amorphous Al2O3 with 7.2 OH per nm², carrying the product of O-H* + Ru(acac)2(CO)2 → O-Ru(acac)(CO)2* + Hacac, reaction Ru(acac)(CO)2* + H2 → RuH(CO)2* + Hacac, 10 Pa gas pressure, 2.22 nm² cell by transition-state theory on rev-vdW-DF2//r2SCAN+rVV10 (remark: not checked against measurements; one patch of a glass that a learned potential made; the slab has a lower form) -> log₁₀ of the net reaction rate per surface site (s⁻¹) at 150 °C, side reactions ignored -1.3, log₁₀ of the net reaction rate per surface site (s⁻¹) at 250 °C, side reactions ignored -0.6, log₁₀ of the net reaction rate per surface site (s⁻¹) at 350 °C, side reactions ignored -0.1, log₁₀ of the net reaction rate per surface site (s⁻¹) at 450 °C, side reactions ignored 0.2